Computed values

DFT-r2SCAN run on Zn3Al2Te6 (zinc aluminum telluride) (space group C2) finished: elastic shear modulus = 23 GPa, Young modulus = 58 GPa
r2SCAN+rVV10 run on copper antimony ditelluride (space group Pnma) finished: elastic shear modulus = 22 GPa, Young modulus = 56 GPa
DFT-r2SCAN run on V2MoRu intermetallic (space group Fm-3m) finished: elastic shear modulus = 123 GPa, Young modulus = 319 GPa
DFT-r2SCAN run on Zn4Ga2O7 (zinc gallium oxide) (space group P63/mmc) finished: elastic shear modulus = 49 GPa, Young modulus = 135 GPa